First-principles data

Formula, Symmetry, Case, Method, Remark, Result
ZnMn2O6, "P-31m, #162", -, r²SCAN+U, -, shear modulus G 42.6 GPa; Young's modulus 117 GPa; Ranganathan–Ostoja-Starzewski anisotropy index 4.5
HfSn on AlGaSb2(110), -, -, r2SCAN, -, specific interface energy γi 0.66 J m⁻²
BaCaLa2Ir, P4/mmm, -, r2SCAN, -, electric field gradient Vzz at Ir -37.3 ×10²¹ V/m²; EFG asymmetry parameter η at the Ir site 0.00; modulus of the iridium nuclear quadrupole coupling e²Qq/h 737 MHz; highest-frequency Ir NQR line 368 MHz
SrInAlTe4, "P4/nbm, #125", -, HSE06 + SOC, -, undoped electrical conductivity over relaxation time at 600 K 2.7e-05 ×10¹⁸ per Ω m s
K2LiCdF6, "Fm-3m, #225", -, HSE06, -, largest unsigned sphere-projected magnetic moment among cadmium sites 0.22 μB; largest unsigned sphere-projected magnetic moment among fluorine sites 0.14 μB
Y2ScMgN, "P4/mmm, #123", -, r2SCAN, -, position of the lowest plasmon resonance 7.47 eV
CuIn0.625B0.375Se2, I-42d, random alloy, HSE06, -, calculated band gap bowing parameter 1.83 eV
Hf4IrBi2, "I4/mcm, #140", -, r2SCAN, -, EFG asymmetry parameter η at the Hf site 0.02; electric field gradient Vzz at Ir -1.54 ×10²¹ V/m²; EFG asymmetry parameter η at the Ir site 0.00
tetragonal scheelite bismuth orthovanadate, -, vanadium self-interstitial, r²SCAN with HSE06 band edges, -, donor level (0/+1) below Ec 0.60 eV
AuSiF6, "P-1, #2", T/K = 300, r²SCAN+rVV10, -, wavenumber below which vibrational modes carry 90% of the heat current 314 cm⁻¹
Eu3BiV4O16, "C222, #21", -, r2SCAN, -, mean atoms-in-molecules (AIM) basin volume for Eu 14.5 Å³; mean atoms-in-molecules (AIM) basin volume for Bi 16.0 Å³; mean atoms-in-molecules (AIM) basin volume for V 7.5 Å³; mean atoms-in-molecules (AIM) basin volume for O 15.4 Å³
MgS, R3m, -, r2SCAN, -, Fröhlich polaron coupling constant for holes 2.56; polaron binding energy for holes 142 meV
Hf2FePd, "P4/mmm, #123", -, r2SCAN, -, Néel temperature TN 380 K; maximum spin-wave velocity 30 km s⁻¹
ZrCo2Zn, "Fm-3m, #225", -, r²SCAN + SOC, -, MAE density -0.48 MJ/m³; MCA energy -0.083 meV per magnetic atom
KCo2MnCl8, "R-3, #148", -, r2SCAN, -, magnon stiffness constant D 649 meV Å²; exchange stiffness constant Aex 1.8 pJ/m
caesium heptafluoroxenate, "P2_13, #198", -, r2SCAN, -, Cs root mean square displacement (1D RMSD) at 298 K 0.175 angstrom; Xe root mean square displacement (1D RMSD) at 298 K 0.149 angstrom; F root mean square displacement (1D RMSD) at 298 K 0.204 angstrom
Hf4IrPd, "P4/mcc, #124", -, r2SCAN, -, modulus of the iridium nuclear quadrupole coupling e²Qq/h 363 MHz; highest-frequency Ir NQR line 181 MHz
Sc5Ir2Au2, "Cmce, #64", -, r2SCAN, -, modulus of the gold nuclear quadrupole coupling e²Qq/h 222 MHz; highest-frequency Au NQR line 112 MHz
Bi2Si2O7, "C2/m, #12", "Sn substituting for Bi (SnBi), under the most favorable growth conditions for the defect", r²SCAN with HSE06 band edges, -, defect formation enthalpy with the Fermi energy at midgap 0.09 eV
CuAuSe4, P21/m, holes, r²SCAN + SOC, "The undoped crystal's own electrons and holes change the coefficient by 10 μV/K or more up to 10¹⁹ per cm³ at 300 K, up to 10²⁰ at 600 K and up to 10²⁰ at 900 K, and the second set's often at heavier doping and lower temperature too. Those values, of which some even have their sign reversed, hang on the gap, and on giving electrons and holes the same relaxation time. r2SCAN usually makes a gap too narrow. HSE06 gives these bands a gap of 0.52 eV", maximum power factor divided by relaxation time at 600 K with a Seebeck coefficient magnitude of at least 100 μV/K 16 ×10¹⁰ W/(m K² s)
NbIr2Zn, "I4/mmm, #139", -, r2SCAN, -, modulus of the iridium nuclear quadrupole coupling e²Qq/h 206 MHz; highest-frequency Ir NQR line 103 MHz; modulus of the zinc nuclear quadrupole coupling e²Qq/h 0.122 MHz; highest-frequency Zn NQR line 0.037 MHz
Cu2Au2Sb, P4/mbm, -, r2SCAN, -, modulus of the gold nuclear quadrupole coupling e²Qq/h 136 MHz; highest-frequency Au NQR line 73.7 MHz
Mn2PaNbO8, "P1, #1", -, r²SCAN+U, -, "DOS effective mass md* of the conduction band 3.6 m₀; conduction-band effective DOS at 300 K 1.7e+20 cm⁻³; energy of the next same-spin conduction band above the lowest conduction band 0.37 eV; mh* 7.9 m₀; m*_DOS,h 11 m₀; effective valence band density of states (300 K) 8.8e+20 cm⁻³"
La2Au2Ge3, "Cmcm, #63", 197Au Mössbauer spectrum, r2SCAN, -, Au quadrupole splitting -1.08 mm/s; electric field gradient Vzz at Au -9.11 ×10²¹ V/m²; EFG asymmetry parameter η at the Au site 0.88
Ba4Hf3O10, I4/mmm, "Nb on Hf's site, site 2a at 0 0 0", r²SCAN with HSE06 band edges, -, classical energy barrier for hole capture by multiphonon emission at charge 0 3.01 eV
amorphous Ti0.8B0.2O1.63N0.18/1L-WS2 stack, -, -, r2SCAN, a learned potential made the glass; this method failed its lab check, gate dielectric density 2.950 g/cm^3; optical permittivity of the dielectric 4.267
potassium strontium orthovanadate, "P2_12_12_1, #19", T/K = 600, r2SCAN, -, % of heat-carrying phonon scattering from 4ph processes 21
Y6FeSn2, "P-62m, #189", 119Sn Mössbauer spectrum, r2SCAN, -, electric field gradient Vzz at Sn 2.52 ×10²¹ V/m²
Ca3Ge, "Cmcm, #63", -, r2SCAN, -, Fermi-level DOS projected onto Ca 3d orbitals (per eV per Ca atom) 0.15; Fermi-level DOS projected onto Ge 4s orbitals (per eV per Ge atom) 0.004; Fermi-level DOS projected onto Ge 4p orbitals (per eV per Ge atom) 0.15
FeSe2(010) covered by Ta2O5(100), -, -, r²SCAN+rVV10 with HSE06 band edges, -, valence-band offset (Ta2O5 minus FeSe2) -3.06 eV; conduction-band offset (Ta2O5 minus FeSe2) 0.06 eV
Zr5Ni2Ir, "I4/mcm, #140", -, r2SCAN, -, electric field gradient Vzz at Ir -7.58 ×10²¹ V/m²; EFG asymmetry parameter η at the Ir site 0.00
Pd8PtAu3, P-1, -, r2SCAN, -, electric field gradient Vzz at Pt -5.60 ×10²¹ V/m²; EFG asymmetry parameter η at the Pt site 0.07